{"formula": "molybdenum monocarbide", "sg": "P-6m2", "case": "Fe_Mo center", "xc": "r2SCAN", "Bader charge on Fe [e]": 0.75, "μ(Fe) [μB]": 1.54, "Ω_rel [Å^3]": -3.7, "shortest iron-carbon distance [Å]": 2.17, "shortest iron-molybdenum distance [Å]": 2.79}
{"formula": "RuTi", "sg": "Pm-3m", "case": "Fe_Ru center", "xc": "r2SCAN", "Bader charge on Fe [e]": -0.96, "μ(Fe) [μB]": 0.67, "Ω_rel [Å^3]": -2.8, "shortest iron-titanium distance [Å]": 2.63, "shortest iron-ruthenium distance [Å]": 3.05}